Simulation summary

parallel bilayer of boron phosphide on WS2 in AbA Ca stacking, sites lettered from the bottom, anions in capitals, strained to a common lattice by r²SCAN+rVV10 (remark: not checked against measurements) -> energy relative to AbA Bc stacking 36.03 meV per unit cell, vdW gap d_vdW (atomic plane to atomic plane) 3.642 Å, out-of-plane potential difference (top minus bottom, in vacuum) 120.0 mV, interlayer breathing mode frequency in the rigid-layer approximation 48.7 cm^-1, interlayer charge transfer (electrons moved from the lower to the upper layer) -5.10 ×10¹² cm⁻²